PrRuSi₂ (P2₁/m) / HISS / computed band gap: 0.00 eV